DFT results

We ran r²SCAN on BaMgZn$_{2}$ (Fm$\bar{3}$m) and found that its average DOS within approximately ±0.2 eV of the Fermi level is 0.672 states/eV per atom, its ⟨v$_{F}$⟩ is 4.173 10⁵ m/s, its unscreened plasma energy averaged over polarisation directions is 3.698 eV and its ρ × λ (directional average) is 18.87 10⁻¹⁶ Ω m².

When Fr2NaGaF6 (Fm-3m) (on the lattice of Fr2NaInF6) is calculated with RS-DDH+SOC, the calculated electronic band gap is 9.4 eV.